DFT results

| crystal | space group | theory | result |
|---|---|---|---|
| ordered LaBr₀.₅Cl₂.₅ | Pm | r2SCAN+rVV10 shifted to the HSE06 gap | refractive index at 589 nm (at 4° from a) 1.92; refractive index at 589 nm (nearly perpendicular to the ab plane) 1.94; refractive index at 589 nm (along b) 1.97 |
| Ca₂Ir₂Al | Immm | r²SCAN | permittivity at 633 nm (ε1) -0.17; permittivity at 633 nm (ε2) 15 |